Calculated properties

| crystal | case | method | remark | mean Co-C bond length between added atoms and substrate [Å] | mean Si-C bond length between added atoms and substrate [Å] |
|---|---|---|---|---|---|
| CaF2-type CoSi$_2$(110) with a single adsorbed C atom per supercell | 120 Å² surface cell | DFT-r2SCAN | the bare face reconstructs in this cell | 1.91 | 1.81 |